Computed values

According to r2SCAN, BiSc2NbO8 (space group Cmmm, no. 65) has a ΔE(VB1–VB2) of 0.51 eV.
According to r²SCAN+U, PuZrF6 (space group R-3m, no. 166) has a plutonium 6d occupation number per atom of 0.6, a mean energy of the filled plutonium 6d states measured from the valence band edge of -8.72 eV, a plutonium 5f occupation number per atom of 5.9, a mean energy of the filled plutonium 5f states measured from the valence band edge of -0.46 eV, a zirconium 4d occupation number per atom of 1.5 and a mean energy of the filled zirconium 4d states measured from the valence band edge of -9.23 eV.
At the r2SCAN level, Ni3Au2Sn2 (space group R-3m, no. 166) shows a width of the hyperbolic frequency range of 0.00 eV and a mean imaginary dielectric constant ε₂ due to interband transitions at wavelengths of 800 to 2500 nm of 31.
According to r²SCAN+rVV10, CsK2ZrCl8 (space group P2/m, no. 10) has a hole effective mass along the a axis of 0.058 m_0.
At the r²SCAN+rVV10 level, Tl2SnCl2F4 (space group C2/m) shows an average QTAIM atomic volume of Tl of 28.0 Å³, an average QTAIM atomic volume of Sn of 10.2 Å³, an average QTAIM atomic volume of Cl of 27.5 Å³ and an average QTAIM atomic volume of F of 15.4 Å³.
At the r²SCAN+rVV10 level, Na2HgOBr2 (space group Cmcm, no. 63) shows a mean atoms-in-molecules (AIM) charge on Na of 0.88 e, a mean atoms-in-molecules (AIM) charge on Hg of 0.89 e, a mean atoms-in-molecules (AIM) charge on O of -1.03 e and a mean atoms-in-molecules (AIM) charge on Br of -0.81 e.
According to r2SCAN, CmB3O6 (space group C2/c) has an average QTAIM charge on Cm of 2.27 e, a mean atoms-in-molecules (AIM) charge on B of 2.44 e and a mean atoms-in-molecules (AIM) charge on O of -1.60 e.
At the r2SCAN level, SrPd2Ga5 (space group Immm) shows a CIE 1976 lightness of 86, a color coordinate a* of -2, a b* of 4 and a C* of 4.